{"formula": "Ag(111) (Fm-3m)/BaZnF4(110) (Cmc21), fit 3", "xc": "r2SCAN+rVV10 with HSE06 band edges", "remark": "this method failed a lab check: a barrier's change between two metals on one substrate", "Schottky barrier to the conduction band [eV]": 3.07, "Schottky barrier to the valence band [eV]": 4.09}
{"formula": "Fm-3m CaTe(100) on P63mc MgTe(10-10)", "xc": "r2SCAN+rVV10 with HSE06 band edges", "ΔEv (CaTe relative to MgTe) [eV]": 0.380, "ΔEc (CaTe relative to MgTe) [eV]": -0.709}
{"formula": "MoS2(0001) (R3m) with a NbIr3(111) (Pm-3m) overlayer", "xc": "r2SCAN+rVV10", "remark": "this method failed a lab check: work of separation", "work of separation (WoS) [J/m2]": 1.56}
{"formula": "RbNdS2(0001) (R-3m) with a Ta3Al2C(100) (P4132) overlayer", "xc": "r2SCAN+rVV10", "shortest nearest-neighbor distance across the interface [Å]": 2.28, "dipole-induced potential shift at the interface [eV]": 3.17}
{"formula": "Cu(100) (Fm-3m) with a Nb5Te4(110) (I4/m) overlayer, fit 2", "xc": "r2SCAN+rVV10", "work of separation (WoS) [J/m2]": 1.47, "shortest nearest-neighbor distance across the interface [Å]": 2.48, "contact potential difference Φ(Nb5Te4) − Φ(Cu) [eV]": -0.396}
{"formula": "Rh(110) (Fm-3m)/BeSiN2(010) (Pna21)", "xc": "r2SCAN+rVV10 with HSE06 band edges", "remark": "this method failed a lab check: a barrier's change between two metals on one substrate", "Schottky barrier to the conduction band [eV]": 3.88, "Schottky barrier to the valence band [eV]": 2.62}
{"formula": "LaNbO4(22-1) (C2/c) with a TaTe2(20-1) (C2/m) overlayer", "xc": "r2SCAN+rVV10", "shortest nearest-neighbor distance across the interface [Å]": 2.61, "dipole-induced potential shift at the interface [eV]": -0.0625}
{"formula": "LaRhO3(100) (Pnma) covered by GaN(110) (F-43m)", "xc": "r2SCAN+rVV10 with HSE06 band edges", "ΔEv (GaN relative to LaRhO3) [eV]": -0.176, "ΔEc (GaN relative to LaRhO3) [eV]": 0.681}
{"formula": "SrSnO3/SrZrO3 heterostructure, strained to SrZrO3 (001)", "xc": "a dielectric-dependent hybrid with spin–orbit coupling", "ΔEv (SrSnO3 relative to SrZrO3) [eV]": -0.0692, "calculated band gap of SrSnO3 [eV]": 4.02, "calculated band gap of SrZrO3 [eV]": 5.93}
{"formula": "SrNi4Sn2", "sg": "I4/mcm, #140", "xc": "DFT (r2SCAN)", "bulk modulus B0 [GPa]": 111}
{"formula": "P-3m1 Er2O2Se(0001) on Fd-3m Si(111), fit 2", "xc": "r2SCAN+rVV10", "shortest nearest-neighbor distance across the interface [Å]": 1.74}
{"formula": "HfO2(111) (Fm-3m) with a MoS2(0001) (P63/mmc) overlayer", "xc": "r2SCAN+rVV10", "work of separation (WoS) [J/m2]": 0.364, "shortest nearest-neighbor distance across the interface [Å]": 3.11, "dipole-induced potential shift at the interface [eV]": -0.0514}